{"compound": "perovskite-phase BaTiO3 with Nd occupying 1 of the Ba sites and Al occupying 1 of the Ti sites in 8 formula units", "system": "stress-free crystal modeled by one SQS with R3m symmetry, pseudocubic lattice constants a ≤ b ≤ c", "method": "LDA", "remark": "not checked against measurements", "lattice constant a [Å]": 3.918, "lattice constant b [Å]": 3.918, "lattice constant c [Å]": 3.918, "volume per formula unit [Å³]": 60.13, "mean bond angle at the anions that join octahedra [degrees]": 175.4, "largest deviation of a cell angle from 90° [degrees]": 0.1}
{"compound": "an O vacancy near the interface of SiO2 on relaxed Si0.25Ge0.75(001)", "system": "0.4 Å into the Si0.25Ge0.75 from interface 2, at a site bonded to 2 Si, Fermi level at the VBM of Si0.25Ge0.75, against O2 molecules", "method": "r2SCAN", "remark": "one site in one model; not checked against measurements", "formation energy (charge 0) [eV]": 4.67}
{"compound": "amorphous In-Ga-Zn oxide (In:Ga:Zn = 4:2:3)", "system": "O atom (bonded to 2 In and 1 Ga; 3.15 Å from the defect) at interstitial H (charge -1; as a hydroxyl; nearest metals Zn at 2.4 Å, In at 2.7 Å, In at 2.8 Å, In at 2.8 Å and Ga at 3.4 Å)", "method": "r2SCAN", "remark": "such values missed their lab check; a learned potential made the glass; it may ionize in a larger cell; metals trap two of the electrons, and in HSE06 such forms are almost never as stable as charge +1; includes a lasting rearrangement of the glass", "quadrupole coupling C_Q of ¹⁷O [MHz]": 4.53, "field-gradient asymmetry η": 0.22}
{"compound": "aqueous cleavage of the Si-O bond of Si(C(CH3)3)(CH3)2-OSiH3 (a cluster model of a silylated oxide or low-k film) by HF2⁻", "system": "explicit solvation by 3 extra waters, 1 molar etchant, direct channel, not via an adduct", "method": "ωB97M-V/C-PCM//B3LYP-D4", "remark": "this method missed its lab check", "Gibbs energy barrier at 25 °C (largest rise from the reactants or any minimum reached first) [kJ/mol]": 113.2, "log10 of the Eyring rate per bond in s⁻¹ (25 °C, 1 mol/L of etchant)": -7.0}
{"compound": "amorphous ternary oxide containing indium and zinc in a mole ratio of 2 to 1", "system": "O atom (bonded to 3 In and 1 Zn; 2.92 Å from the defect) at interstitial H (charge +1; as a hydroxyl; nearest metals Zn at 2.4 Å, In at 2.5 Å, In at 2.6 Å, In at 2.7 Å and Zn at 2.8 Å)", "method": "LAK on r2SCAN geometries", "remark": "such values missed their lab check; a learned potential made the glass", "quadrupole coupling C_Q of ¹⁷O [MHz]": 1.37}
{"compound": "amorphous Si2N2O surface with 1.7 NH2/nm², 3.4 OH/nm² and 3.4 NH/nm²", "system": "etch step (*NH)2(*O)SiF + HF(g) + H2O(g) → (*NH)2SiF2 + *OH + H2O(g) (HF breaking the Si-O back bond, with H2O as the proton's relay), initial-state bond distances at the Si site: 1.59 Å to F, 1.64 Å to O, 1.69 and 1.71 Å to N, with the 1.64 Å bond breaking, surface cell of 1.18 nm²", "method": "transition-state theory on HSE06-D3(BJ)//r2SCAN+rVV10", "remark": "r2SCAN+rVV10 missed its lab check on barriers; a lower path may exist; a proton is already shared or passed in the adsorbed state; its edge-sharing tetrahedra may be unusually reactive; one patch of a glass that a learned potential made; one site of one small amorphous model; the surface is metastable, as it has a lower form", "log10 of the rate constant of crossing the barrier in s⁻¹ (from the adsorbed state, 25 °C)": -28.8, "log10 of the rate constant of crossing the barrier in s⁻¹ (from the adsorbed state, 250 °C)": -11.2, "log10 of the rate constant of crossing the barrier in s⁻¹ (from the adsorbed state, 600 °C)": -1.9}
{"compound": "gas-phase abstraction SiH(N(CH3)2)3 + CH3 → SiH(N(CH2)(CH3))(N(CH3)2)2 + CH4", "method": "ωB97X-D3(BJ)", "reaction entropy at 298 K and 1 bar [J/(mol K)]": 3.8, "zero-point contribution to the reaction enthalpy [kJ/mol]": 4.3}
{"compound": "gas-phase dissociative electron attachment e⁻ + Zr(OMe)4(SMe2) → Zr(OMe)3(SMe2) + OCH3⁻", "method": "r2SCAN-D4//ωB97X-D3(BJ)", "remark": "not checked against measurements", "thermochemical threshold energy at 0 K [eV]": 3.19}